Computed values

PET-MAD-S 1.6 (machine-learned potential) predicts that cubic NaK3F4 (Pm-3m) (remark: doubtful: the cell and its end members may not have kept one structure) has an energy of mixing from NaF and KF in the Fm-3m structure of 59.38 meV/atom.